Task: estimate the r²SCAN result for GaMoGe (P6_122).
Answer: formation energy -0.13 eV/atom

Q: What does r²SCAN give for MgNiPt4Zn4 (P-1)?
A: The formation energy is -0.60 eV/atom.

Q: What does r²SCAN give for Co2FeTi (P4/mmm)?
A: The formation energy is -0.30 eV/atom.

Task: estimate the r²SCAN result for TlAuS2 (P4212).
Answer: formation energy -0.25 eV/atom

Q: What does r²SCAN give for LiScNbAl (F-43m)?
A: The formation energy is 0.00 eV/atom.

Q: What does r²SCAN give for ZnMo6V2Ti2Ge3C8 (Aem2)?
A: The formation energy is -0.34 eV/atom.

Q: What does LDA give for NiB2 (Pmmn)?
A: The formation energy is -0.02 eV/atom.

Q: What does r²SCAN give for Ca2NiCu2 (Cmcm)?
A: The formation energy is -0.04 eV/atom.

Task: estimate the r²SCAN+rVV10 result for Y2Ge2SCl (P4/nmm).
Answer: formation energy -1.60 eV/atom

Task: estimate the r²SCAN result for ScHf6TaGe16 (P1).
Answer: formation energy -0.44 eV/atom

Q: What does HSE06+D3 give for Ge3Se5F2 (P2_1)?
A: The formation energy is -0.82 eV/atom.

Q: What does r²SCAN+rVV10 give for ZrSiBi (P4/nmm)?
A: The formation energy is -0.47 eV/atom.